A thin film exposing the (110) face of Ba-Zn compound BaZn (about 11 Å thick, with Zr for the outermost Ba) was studied in DFT (PBEsol), where its work function equals 3.8 eV.